DFT-r2SCAN run on Ta₃Si₂ (I4̄2m), temperature: 1500, phases: crystal finished: volume of the crystal at 1500 K, by ab initio dynamics = 16.81 Å³ per atom